First-principles data

Ni4AuGa3 (P4/mmm); SevenNet-l3i5 (machine-learned potential); B0 154 GPa